Calculated properties

| formula | space group | case | theory | remark | result |
|---|---|---|---|---|---|
| cubic cadmium monosulfide | No. 216 | Mo in an interstitial position (Mo$_\text{i}$) | HSE06 | a lower state may be missing; this method missed its lab check on levels | zero phonon line (hole capture at charge +2) 1.06 eV; relaxation energy (hole capture at charge +2) 1.06 eV; mean phonon energy (hole capture at charge +2) 17 meV; lower bound on the Huang Rhys factor (hole capture at charge +2) 61.0; classical barrier to nonradiative capture (hole capture at charge +2) 0.00 eV |
| gas-phase EI fragmentation pathway NiCl$_2$(C$_2$H$_4$) + e⁻ → [NiCl$_2$]⁺ + C$_2$H$_4$ + 2e⁻ | - | - | B2GP-PLYP-D3(BJ)//ωB97X-D3(BJ) | not checked against measurements; a ground state's spin is unsure | thermochemical threshold energy at 0 K 12.05 eV |
| amorphous SiO$_2$ with 4.1×10¹⁴ OH/cm² | - | bis(cyclopentadienyl)ruthenium adsorbed on a full inhibitor layer of bis(dimethylamino)dimethylsilane (bound by SiMe2(NMe2)2 + H* → SiC4H12N* + C2H7N; 2.1 per nm²), A = 1.45 nm² per cell | rev-vdW-DF2//r2SCAN+rVV10 | not checked against measurements; one patch of a glass that a learned potential made; the slab has a lower form | molecular adsorption energy (negative if bound) -0.69 eV |
| CH$_2$NH/CoSi(100) with mixed Co/Si termination | - | - | rev-vdW-DF2 | - | shortest bond from adsorbate C to surface Co 2.00 Å; shortest bond from adsorbate N to surface Si 1.86 Å; shortest bond from adsorbate N to surface Co 2.00 Å; C-H bond length within the adsorbate 1.09 Å; C-N bond length within the adsorbate 1.40 Å; N-H bond length within the adsorbate 1.03 Å |
| amorphous InGaZnO4 (cooled at 3 K/ps) | - | O atom (bonded to 2 In and 1 Ga; 3.36 Å from the defect) (the lower in coupling of 2 such) at interstitial H (charge +1; as a hydroxyl; nearest metals Zn at 2.4 Å, Zn at 2.4 Å, In at 2.5 Å, Ga at 2.6 Å and Ga at 2.9 Å) | HSE06 on r2SCAN geometries | such values missed their lab check; a learned potential made the glass; includes a lasting rearrangement of the glass | quadrupole coupling C_Q of ¹⁷O 4.39 MHz |
| cubic boron monophosphide | - | B-site Al (Al$_\text{B}$), charge state 0, defect concentration 1×10²⁰ cm⁻³, T = 300 K, within the RTA | PBEsol (partly with r2SCAN force constants) + T-matrix and Boltzmann transport | the same calculation in r2SCAN missed its lab check | phonon frequency (below which 50% of the heat is carried) 3.5 THz; phonon mean free path (below which 50% of the heat is carried) 970 nm |
| amorphous oxide of In and Ga in the atomic ratio 1:5 | - | O atom (of a hydroxyl; neighbours Ga at 1.88 Å (which has 4 O), In at 2.14 Å (6 O); H at 0.973 Å; 0.97 Å from the defect) at interstitial H (charge +1; as a hydroxyl; nearest metals Ga at 2.4 Å, Ga at 2.6 Å, In at 2.7 Å, Ga at 2.9 Å and Ga at 3.6 Å) | r²SCAN | such values missed their lab check; a learned potential made the glass; the sign means little, as η is near 1 | quadrupole coupling C_Q of ¹⁷O -6.02 MHz; field-gradient asymmetry η 1 |
| bare W(110) | - | Mo(CO)6 adsorbed on a full inhibitor layer of thiophene (bound by thiophene → C4H4S*; 2.7 per nm²), 1.48 nm² cell | rev-vdW-DF2//r2SCAN+rVV10 | not checked against measurements | molecular adsorption energy (negative if bound) -0.49 eV |
| 4H-SiC | P63mc | P on C's site next to a vacancy of C, 4H polytype, charge 0, spin 1/2, on the hexagonal site of C and the quasi-cubic site of C, about Cs symmetry, nucleus: C with 4 Si at 1.88 to 1.92 Å, 1.92 Å from the atom with the most spin, mean of 2 alike | r2SCAN on HSE06 geometries | this charge is never the stable one | net spin on the atom (in its Voronoi cell) 0.074 electrons |
| bare Ru(0001) slab | - | surface Ru atom (bonded to H and 9 Ru; level with the adsorbate-free surface's top heavy atom) beside reacted Ta(NMe2)5 (split into C8H24N4Ta (on Ru) and C2H6N (on Ru)), 0.99 nm⁻² coverage | RPBE ΔSCF on r2SCAN+rVV10 geometries | its lab check passed, but had no case like this; other products may be lower | core-level Ru 3d5/2 binding energy (from the Fermi level, calibrated to one measured line) 279.69 eV; core-level Ru 3d5/2 binding-energy shift (relative to the substrate's own line) -0.30 eV |
| the gas-phase dissociative electron attachment e⁻ + GaHF2 → GaHF + F⁻ | - | - | ωB97M-V//ωB97X-D3(BJ) | not checked against measurements | thermochemical threshold energy at 0 K 2.07 eV |
| gaseous SnCl2Br2 | - | name: dibromodichlorotin | ωB97M-V without VV10//ωB97X-D3(BJ) | not checked against measurements | mean static electronic polarizability 16.2 Å³ |
| 2H-WSe2 (P63/mmc) with Nb on 2% of the W sites (3.2×10²⁰ cm⁻³) | - | bulk layered crystal, periodic array of neutral dopants, at the undoped r2SCAN+rVV10 lattice, no spin-orbit coupling | LAK on r2SCAN+rVV10 geometries | the same calculation in HSE06 missed its lab check | theoretical change in the band gap on doping (between the host-like band edges) -0.026 eV |
| GaMe3 adsorbed on Si0.5Ge0.5(100)-(2×1), with one Cl on each dimer atom | - | molecular adsorption, coverage 0.82 nm⁻² | rev-vdW-DF2//r2SCAN+rVV10 | not checked against measurements; one random arrangement of the alloy; at best metastable, as a reacted form is lower in r2SCAN+rVV10 | adsorption energy (negative if bound) -0.34 eV |
| TiAl | P4/mmm | slip by 1/2[1-10] on (111), under 2% tensile biaxial strain in the plane | r²SCAN | - | slip vector length 2.868 Å |
| amorphous HfO$_2$ with 6.7×10¹⁴ OH/cm² | - | reaction OH* + BuPO3H2 → O2P(OH)Bu* + H2O (BuPO3H2 = butylphosphonic acid), A = 1.19 nm² per cell | r2SCAN+rVV10 | this method missed its lab check on barriers; a higher saddle may lie on the way; a lower path may exist; one patch of a glass that a learned potential made | activation barrier (from the adsorbed state) 0.11 eV; transition-state energy (relative to the separated reactants) -2.09 eV; largest barrier from a minimum on the path itself 0.23 eV |